compound & space group & case & method & remark & density of states within about 0.4 eV of the Fermi level [states/eV per atom] \\
\hline
La₃Ag₃Zn₈ & C2/m & point defect V(La)⁰ (site 2 of 2), 28-atom cell & r²SCAN & - & 0.537 \\
La₄Pt₃Ni & Pmm2 & point defect Au(Ni), 1 in 4 & WC & doubtful: the average over energy may be far from the value at the Fermi level itself, and can even change the other way & 0.757 \\
Sc₃PdAg₂ & P4/mmm & point defect Pd(Sc)⁰ (14-fold site), 24-atom cell & BEEF-vdW & - & 0.914 \\
Y₅Rh₂Au & Fmmm & point defect Pd(Au), 1 in 4 & HISS & - & 0.641 \\